Computed values

Pb incorporated on the Ti sublattice in MgTi₂O₄ in I4₁/amd (1 in 8) was studied in r²SCAN, where its lattice constant c equals 8.658 Å, its mean distance from the doped site to its 6 nearest neighbours equals 2.406 Å and its change in volume per atom equals 5.455 %.
C substituting for B in Sc2Rh4Cu2B in I4/mmm (1 in 4) was studied in r²SCAN, where its density of states within about 0.4 eV of the Fermi level equals 0.272 states/eV per atom.
The (010) surface of CsAuSe3 in C2/c (13.1 Å film) was studied in HISS, where its electron affinity equals 3.38 eV.
Sc₃RuRh₂Ga₃(101̄0) surface in P6̄2m (6.3 Å film) was studied in r²SCAN+SOC, where its density of states within about 0.2 eV of the Fermi level equals 0.604 states/eV per atom.